First-principles data

[rev-vdW-DF2] clean Al(111), ordered monolayer of the carboxylic acid C13H10O2 (R-COOH → RCOO* + ½ H2, R = biphenyl-4-yl), packing density 3.63 molecules/nm², 1 per supercell (remark: this kind of calculation missed its lab check): monolayer thickness (from the uncoated surface's top atom to the molecules', not counting H) = 9.3 Å
[rev-vdW-DF2//r2SCAN+rVV10] HF/hydroxylated Y₂O₃(111) (bixbyite, 1.0 HF per nm² adsorbed on a surface with 3.1 bridging OH per nm²), surface unit cell of 1.94 nm² (remark: a rebuilt layer, which a real surface needn't reach): shift of the vacuum level from the unmodified surface (against the potential deep in the slab) = -0.12 eV
[rev-vdW-DF2//r2SCAN+rVV10] GaMe3 adsorbed on hydroxylated α-Al2O3(1-102), with 4.1 terminal OH and 4.1 bridging OH per nm², intact molecule, surface coverage 0.82 nm^-2 (remark: not checked against measurements): adsorption energy (negative if bound) = -1.00 eV
[r2SCAN+rVV10] adsorbate-free m-WO₃(001), etch step SF6(g) → F (on 1 W) + SF5 (on 1 O) (SF6 breaking its S-F bond), surface unit cell of 1.08 nm²: zero-point correction to the activation barrier (from the adsorbed state) = -0.02 eV, zero-point correction to the transition-state energy (relative to the separated reactants) = 0.00 eV, zero-point correction to the adsorption energy before reaction = 0.02 eV, zero-point correction to the reaction energy (from the separated reactants to the product) = 0.03 eV
[DFT-r2SCAN] TiO₂ (I4₁/amd), anatase structure, shear on the (010) plane along [100], all other stress components relaxed (remark: past the first instability in r2SCAN): strain normal to the plane (at 38.5% shear strain) = 0.8 %, strain normal to the plane (at 42% shear strain) = 1.6 %
[r2SCAN+rVV10] silicon dangling bond backed by one germanium, one oxygen and one silicon atom near the interface of HfO₂/SiO₂ on Si₀.₅Ge₀.₅(001) strained to the silicon lattice, 0.4 Å into the Si0.5Ge0.5 from interface 4, the lower (001) face of Si0.5Ge0.5 against SiO2, total charge 0, reaction: Si-H + H2O → Si-OH + H2 (remark: one path at one site in one model; not checked against measurements): forward barrier = 2.41 eV
[ωB97M-V with measured sublimation enthalpies] reaction NiCp(NO)(g) + 5 H2O(g) → Ni(s) + 5 CO(g) + 15/2 H2(g) + NO(g) (remark: this method missed its lab check): reaction enthalpy at 298 K = 5.05 eV
[DFT-HSE06] BN (F-43m), C_B–S_N complex, ground-state configuration in each charge state (remark: the pair may not be bound; not checked against measurements): relaxation volume (charge +2, Fermi level at the valence band top) = 8.3 Å³, relaxation volume (charge +2, Fermi level at the conduction band bottom) = 9.4 Å³, slope of the formation energy with tensile biaxial strain in the (001) plane (charge +2, Fermi level at the valence band top) = -326 meV/%, slope of the formation energy with tensile strain under uniaxial stress along [110] (charge +2, Fermi level at the valence band top) = -165 meV/%
[DFT-HSE06] β-Ga2O3 (C2/m), Fe on Ga's site next to Mg on Ga's site, charge +1, spin 3/2, on the Ga site with 6 O at a mean 2.00 Å and the Ga site with 6 O at a mean 2.00 Å, about C1 symmetry, nucleus: O with 1 Fe at 1.86 Å and 2 Ga at 1.89 to 1.91 Å, 1.86 Å from the atom with the most spin (remark: the ground state is unsure): net p spin on the atom (in its PAW sphere) = 0.027 electrons
[PW6B95-D3(BJ)//ωB97X-D3(BJ)] bimolecular gas-phase exchange WF₆ + In(CH₃)₃ → W(CH₃)F₅ + In(CH₃)₂F (remark: not checked against measurements): reaction enthalpy at 298 K = 48.2 kJ/mol
[RPBE on r2SCAN geometries] sodium interstitial in amorphous ZrB₂, starting positions at the largest voids, after relaxation, mean over sites (remark: the same calculation in r2SCAN missed its lab check; a learned potential made the glass; single hops understate the barrier to diffusion): barrier of the easiest single hop = 2.62 eV, solution energy at the easiest hop's saddle (against bulk Na) = 4.89 eV
[HSE06 on r2SCAN geometries] amorphous phase of In-Ga-Zn-O with 4:2:3 cation stoichiometry, O atom (neighbours In at 2.07 Å (which has 5 O), In at 2.11 Å (6 O), In at 2.11 Å (4 O); 3.25 Å from the defect) at an O vacancy holding one H (charge 0; as H on metal; the missing O was bonded to 3 In; nearest metals In at 2.0 Å, In at 2.0 Å, In at 2.3 Å, Zn at 2.8 Å and Zn at 3.0 Å) (remark: a learned potential made the glass; it may ionize in a larger cell; this form is never the stable one in HSE06): net s spin on the atom (in its PAW sphere) = 0.007 electrons, net p spin on the atom (in its PAW sphere) = 0.040 electrons